First-principles data

VASP (PBE) gives the Cu film deposited at 0.05 ML/s on the Pd(100) substrate held at 285 K a descent barrier of 0.515 eV, a log10 of the islands per cm² of 13.44, a seed left bare at 1 ML of 11.2 % and an atoms swapped into the seed of 0.0 %.

PBE gives Al/Al(100) at +2% strain, 146 K and 0.5 ML/s a descent barrier of 0.314 eV.

VASP (PBE) predicts that the Ag film deposited at 0.2 ML/s on the Pd(100) substrate held at 250 K has a descent barrier of 0.469 eV, a log10 of the islands per cm² of 13.07, a seed left bare at 1 ML of 22.1 % and an atoms swapped into the seed of 0.0 %.

VASP (PBE) predicts that Au on Pd(100) (strain −2%, substrate temperature 318 K, deposition rate 0.05 ML/s) has a descent barrier of 0.488 eV, a log10 of the islands per cm² of 12.54, a seed left bare at 1 ML of 3.53 % and an atoms swapped into the seed of 0.0 %.